First-principles data

r²SCAN predicts that Ti4SiN3 (space group P63/mmc) has a crystallographic density D$_{x}$ of 4.99 g/cm^3, a decomposition energy ΔE$_{d}$ (compound minus competing phases) of 32 meV atom⁻¹, an atomization energy per atom of 6.34 eV per atom and a DOS(E$_{F}$) of 0.45 per eV per atom. r²SCAN gives W$_{3}$PtC$_{2}$ (space group P$\bar{6}$m2, #187) a crystallographic density D$_{x}$ of 17.54 g/cm^3, a decomposition energy ΔE$_{d}$ (compound minus competing phases) of 51 meV atom⁻¹, an atomization energy per atom of 7.62 eV per atom and a DOS(E$_{F}$) of 0.26 per eV per atom.